| formula | symmetry | theory | remark | E_form [eV/atom] |
|---|---|---|---|---|
| ordered Hg0.25Zn0.75S0.75Te0.25 | R3m | LDA | doubtful: it includes the strain energy of another functional's geometry | -0.6 |
| Cu1 Ga1 Ni2 | I4/mmm | RPA@r²SCAN | - | -0.3 |
| Al3 C1 N2 Ti6 | C2/m | AM05 | - | -1.1 |
| Ba1 Ca3 Pd1 | Pm-3m | LAK | doubtful: it includes the strain energy of another functional's geometry | -0.3 |
| Au2 In1 | Cmc21 | r2SCAN | - | -0.2 |
| AgCuCdGeSeS3 | P1 | HSE06 | - | -0.5 |
| CaPtZnAl2 | I4mm | r²SCAN+D3(BJ)-ATM | - | -0.7 |
| Cu2 Ga1 Se4 Tl1 | I-42m | PBEsol | - | -0.3 |
| CaSc2In3 | P4/mmm | vdW-DF-cx | doubtful: it includes the strain energy of another functional's geometry | -0.5 |
| Cs3H2F | P-3m1 | vdW-DF-cx | - | -1.3 |
| Ti2TaCu3 | P2/m | HSE06 | - | 0.1 |
| ordered In0.6Al0.4As0.2Sb0.8 | R3m | r²SCAN+SOC | - | -0.3 |
| In2CuAu | Amm2 | PBEsol | - | 0.0 |
| Ca1 Mg1 S2 | R-3m | PBEsol | - | -1.8 |
| ordered Sr0.5Ca0.5PdSi | P4mm | HSE06 | - | -0.7 |
| Hf3VN4 | Pmm2 | r2SCAN | - | -1.6 |
| BiAs3S6 | P21/m | MS1 | doubtful: it includes the strain energy of another functional's geometry | -0.1 |
| As4 Pd4 Zr3 | I-42m | HSE06 | - | -0.9 |
| TiAl3-type Pd3In | - | HSE06 | doubtful: it includes the strain energy of another functional's geometry | -0.6 |
| H2 Hf1 Te1 | R-3m | optB88-vdW | - | -0.6 |
| Ag2 Cs2 S4 Zr1 | C222 | LDA | doubtful: it includes the strain energy of another functional's geometry | -1.1 |
| NaTaN2 | I-42d | LDA | doubtful: it includes the strain energy of another functional's geometry | -1.1 |
| Mg3 Pd6 Sc2 Zr1 | Immm | PET-OMAD-S (machine-learned potential) | - | -0.8 |
| ordered CuGa0.5Al0.5 | C2/m | PBEsol+D3 | doubtful: it includes the strain energy of another functional's geometry | -0.1 |
| Ag2 Se3 Sn1 | Imm2 | HSE06 | doubtful: it includes the strain energy of another functional's geometry | -0.3 |
| Ag1 Mg1 O6 S2 | C2/m | LDA | doubtful: it includes the strain energy of another functional's geometry | -1.6 |
| Al1 Ga1 In1 N3 | Cmc21 | r2SCAN | - | -0.8 |
| Cs5RbAu2Br4 | C2 | WC | doubtful: it includes the strain energy of another functional's geometry | -1.3 |
| Ba1 Cl6 La1 Na1 | P3 | r2SCAN | - | -2.7 |
| Au1 Hf1 Ir1 Pt1 | Pmmm | r2SCAN | - | -0.8 |
| C2 In1 Se1 Zr4 | P-6m2 | PBEsol | - | -1.1 |
| Mo3STe5 | P3m1 | PET-OMAD-S (machine-learned potential) | doubtful: it includes the strain energy of another functional's geometry | -0.2 |